compound  case  method  remark  apparent activation barrier, referenced to the gas-phase reactant [eV]  difference in gas-referenced transition-state energy between the covered and clean surfaces (covered − clean) [eV]
the reaction MoO2Cl2* → MoOCl2* + O* on Mo(110) precovered with 7.1 CO per nm²  1.12 nm² cell  rev-vdW-DF2  this method missed its lab check on clean surfaces' barriers  -3.37  1.33